Simulation summary

According to Stillinger-Weber (force field), Hg5STe4 (space group R3m) has a volume of 32 Å³ per atom. At the DFT-PBEsol level, ordered Ta0.25Nb0.75Co3 (space group Pmm2) (-2.4% [010] uniaxial strain) shows a longest distance from Ta to its first shell of neighbours of 2.578 Å and a mean transverse strain of 0.665 %.